Computed values

compound	case	functional	As–H bond length [Å]	bond length between adsorbate As and surface Hf [Å]	height above the topmost non-hydrogen atom of the adsorbate-free surface [Å]
hydroxylated monoclinic HfO2(001), with 7.6 bridging OH per nm²	As atom (bonded to 3 H, and to Hf of the surface) of intact adsorbed AsH3, coverage 0.95 per nm²	r2SCAN+rVV10	1.51	3.06	1.6